Simulation summary

Compound & Symmetry & Method & Remark & Result & experiment \\
\hline
β-gallium monoselenide & - & PBE+D3(BJ) & doubtful & average ε$_∞$ 7.901; zero-frequency electronic refractive index (directional average) 2.811 & electronic permittivity 5.76 (hexagonal, along c); GaSe (phase not stated): refractive index 2.6 (mid-infrared) \\
orthorhombic magnesium germanium nitride & Pna2$_1$ & PBE+D3(BJ) & - & average volume per atom 12.0 Å3/atom & - \\